Computed values

formula, space group, case, method, minimum optical phonon frequency ω_min at the Γ point (imaginary modes negative) [cm⁻¹]
NbO, Pm-3m, -, HSE06, 141.0
AgRu₂Mo, P4/mmm, -, MACE-MPA-0 (machine-learned potential), 86.22
Ga₄InAgS₄Se₄, P4̄2m, shear strain of +1.5% between the [110] and [001] directions, PET-OMAD-S (machine-learned potential), 27.90
Mo₃TaNb₂, P4mm, -, HSE06, 71.28
MgGa2SnN4, Pmm2, -, HISS, 143.4
Pb2GeSn, P3m1, "-2.4% biaxial strain in the (0001) plane, other dimensions held", r2SCAN, 18.00
GaAl3N3As, Cm, -, SevenNet-0 (machine-learned potential), 94.32
Ca₃SbBr₃, Pm3̄m, -, r2SCAN, 48.56